When AuNi<sub>5</sub> (P4/mmm, No. 123) is calculated with DFT-HSE06, the theoretical electronic band gap is 0.00 eV.